Within DFT (PBEsol), CuGaZn2 in P63/mmc (fixed RhZn2Ga cell) is found to have a D(E) averaged from about 0.2 eV below to about 0.2 eV above E_F of 0.298 states/eV per atom.
Ge2PbSi in C2/m was studied in r2SCAN+rVV10, where its D(E) averaged from about 0.2 eV below to about 0.2 eV above E_F equals 0.057 states/eV per atom.
Within r2SCAN+rVV10, S2Se3TeTi3 in P3m1 (under +1.8% shear between [11-20] and [1-100]) is found to have a D(E) averaged from about 0.2 eV below to about 0.2 eV above E_F of 0.290 states/eV per atom, an energy relative to the unstrained structure of 1.092 meV per atom and a shear stress τ of 0.862 GPa.
Within DFT (PBEsol), Ga2In2N3Sb in Amm2 (remark: doubtful) is found to have a D(E) averaged from about 0.2 eV below to about 0.2 eV above E_F of 0.158 states/eV per atom.